{"formula": "indium gallium zinc oxide (InGaZnO₄)", "sg": "P2/m, No. 10", "case": "complex of a zinc antisite on the gallium site and a gallium antisite on the zinc site, Ga and Zn ordered in rows, charge +1, spin 1/2, about C1 symmetry, nucleus: Zn with 4 O at 1.95 to 2.04 Å, 2.04 Å from the atom with the most spin", "xc": "DD-PBE0 on HSE06 geometries", "eQV_zz/h (⁶⁷Zn) [MHz]": 16.8, "Voronoi spin population of the atom [electrons]": 0.002}
{"formula": "La-doped AlN in the planar-constrained layered hexagonal phase (16.7% cation substitution, dopants sequentially filling neighboring (0001) planes)", "case": "Al₄₀La₈N₄₈ cell at its equilibrium lattice parameters", "xc": "DFT-PBEsol", "remark": "the same calculation in HSE06 missed its lab check", "computed band-gap energy (counting any defect levels) [eV]": 0.61}
{"formula": "the reaction Ir(MeCp)(cod)* → Ir(cyclo[CCH2CH2CHCHCH2CH2CH])(MeCp)* + H* on Ir(111) precovered with 1.2 (MeCp) per nm²", "case": "1.61 nm² cell, cod: 1,5-cyclooctadiene", "xc": "harmonic transition-state theory on rev-vdW-DF2", "remark": "this method missed its lab check on clean surfaces' barriers; the barrier may be too high, as the path starts above the reactants' lowest state; may be too fast, as any rise to the separated fragments isn't counted", "log10(kf/s⁻¹) at 200 °C": 5.4, "log10(kf/s⁻¹) at 300 °C": 6.4, "log10(kf/s⁻¹) at 400 °C": 7.1}
{"formula": "an O vacancy in amorphous In-Ga-Zn oxide (In:Ga:Zn = 2:1:3)", "case": "162-atom sample no. 4", "xc": "DFT-HSE06", "remark": "a learned potential made the glass; not checked against measurements; the RPA puts such levels lower in energy; corrected for the glass's own relaxation", "thermodynamic (+2/0) level measured downwards from the conduction band minimum, with the site optimized separately for each charge state [eV]": -0.55}